According to PBEsol, FTeY [P-6m2] (remark: without LO-TO splitting) has a highest-frequency Γ mode without LO–TO splitting of 271 cm^-1.
According to rev-vdW-DF2, AsBGaN [Amm2] (remark: without LO-TO splitting) has a highest-frequency Γ mode without LO–TO splitting of 1346 cm^-1.
According to N12, Ta2Mo3 [I4/mmm] (remark: without LO-TO splitting) has a highest-frequency Γ mode without LO–TO splitting of 272 cm^-1.
According to HSE06, IInO6Sr [P312] (remark: without LO-TO splitting) has a highest-frequency Γ mode without LO–TO splitting of 727 cm^-1.
According to r2SCAN, AgBiOSe [P4/nmm] (+1.5% isotropic strain within the (110) plane) (remark: without LO-TO splitting) has a highest-frequency Γ mode without LO–TO splitting of 405 cm^-1.
At the PBEsol level, MnCr7 [I4/mmm] (remark: doubtful; without LO-TO splitting) shows a highest-frequency Γ mode without LO–TO splitting of 332 cm^-1.
According to PET-OMat-S (machine-learned potential), ordered Sc0.75In0.25N [I4/mmm] (external pressure of 3 GPa) (remark: without LO-TO splitting) has a highest-frequency Γ mode without LO–TO splitting of 520 cm^-1.
At the rVV10 level, SSb2Sn2Te4 [P-3m1] (remark: without LO-TO splitting) shows a highest-frequency Γ mode without LO–TO splitting of 181 cm^-1.
At the PET-OMat-S (machine-learned potential) level, MoNiGe2 [P4mm] (remark: without LO-TO splitting) shows a highest-frequency Γ mode without LO–TO splitting of 231 cm^-1.
According to PBEsol, BaSb [P-6m2] (remark: without LO-TO splitting) has a highest-frequency Γ mode without LO–TO splitting of 133 cm^-1.
According to PET-OMat-S (machine-learned potential), Rh3SnSr2 [R-3m] (remark: without LO-TO splitting) has a highest-frequency Γ mode without LO–TO splitting of 215 cm^-1.
According to MACE-MPA-0 (machine-learned potential), Pt7Ni [Fm-3m] (+2% biaxial strain in the (001) plane, other dimensions held) (remark: without LO-TO splitting) has a highest-frequency Γ mode without LO–TO splitting of 178 cm^-1.
At the r2SCAN level, Al5As3O3 [Pmm2] (remark: without LO-TO splitting) shows a highest-frequency Γ mode without LO–TO splitting of 1090 cm^-1.
At the MACE-MPA-0 (machine-learned potential) level, CrRh2 [Immm] (on the lattice of MoRh2) (remark: without LO-TO splitting) shows a highest-frequency Γ mode without LO–TO splitting of 149 cm^-1.
According to HSE06, Cu2Ga2SSe3 [C2] (external pressure of 4 GPa) (remark: without LO-TO splitting) has a highest-frequency Γ mode without LO–TO splitting of 361 cm^-1.
At the PET-MAD-S 1.6 (machine-learned potential) level, AuBiTe2 [R-3m] (on the lattice of InBiTe2) (remark: without LO-TO splitting) shows a highest-frequency Γ mode without LO–TO splitting of 86 cm^-1.
According to r2SCAN, MgAgAs-type LuNiSb (external pressure of 8 GPa) (remark: without LO-TO splitting) has a highest-frequency Γ mode without LO–TO splitting of 216 cm^-1.
At the Stillinger-Weber (force field) level, Cd4ZnS2Te3 [R3m] (remark: without LO-TO splitting) shows a highest-frequency Γ mode without LO–TO splitting of 353 cm^-1.
At the r2SCAN level, Cu2SiSeTe2 [Cmc21] (remark: without LO-TO splitting) shows a highest-frequency Γ mode without LO–TO splitting of 364 cm^-1.
At the PET-OMat-S (machine-learned potential) level, ordered Ga0.5Al0.5N [P4/mmm] (remark: without LO-TO splitting) shows a highest-frequency Γ mode without LO–TO splitting of 628 cm^-1.
At the r²SCAN+D3(BJ)-ATM level, Al2PSb [Pmc21] (+1.2% uniaxial strain along [001]) (remark: without LO-TO splitting) shows a highest-frequency Γ mode without LO–TO splitting of 420 cm^-1.
At the HSE06 level, Ga2InP2Sb [Imm2] (uniaxial strain ∥ [010]: -1.5%) (remark: without LO-TO splitting) shows a highest-frequency Γ mode without LO–TO splitting of 344 cm^-1.
At the PBEsol level, CsAg2Cl2I [P21/m] (remark: without LO-TO splitting) shows a highest-frequency Γ mode without LO–TO splitting of 219 cm^-1.
At the HSE03+SOC level, AsPtZn [F-43m] (remark: without LO-TO splitting) shows a highest-frequency Γ mode without LO–TO splitting of 162 cm^-1.